Computed values

Compound	System	Method	Remark	Result
CH3N(CH3)CH2C(CH3)O adsorbed on Ni/Si-terminated NiSi(111)	-	optB88-vdW//rev-vdW-DF2	the same calculation in rev-vdW-DF2 missed its lab check	energy of adsorption (negative = exothermic) -2.80 eV; reaction energy of formation from gaseous CH4, H2O, NH3 and H2 2.54 eV
InMe3 adsorbed on amorphous Al2O3 with 7.2 F per nm²	associative (non-dissociative) adsorption at 0.90 nm⁻²	HSE06-D3//r2SCAN+rVV10	not checked against measurements; one small patch, and a learned potential made the glass; the surface is metastable, as it has a lower form; at best metastable, as a reacted form is lower in r2SCAN+rVV10; a bond of the surface opens	adsorption energy, defined as E(adsorbate/surface) − E(surface) − E(free adsorbate) -0.98 eV
C2H4 adsorbed on the Al(CH3)-precovered (6.4 nm⁻²), Al/Ni-terminated NiAl(110) surface	0.94 nm² surface supercell	optB88-vdW//rev-vdW-DF2	the same calculation in rev-vdW-DF2 missed its lab check on clean surfaces	energy of adsorption (negative = exothermic) -0.21 eV
SiCl4 on bare alpha-MoO3(010)	associative (non-dissociative) adsorption at 0.77 nm⁻²	HSE06-D3//r2SCAN+rVV10	not checked against measurements	adsorption energy, defined as E(adsorbate/surface) − E(surface) − E(free adsorbate) -0.42 eV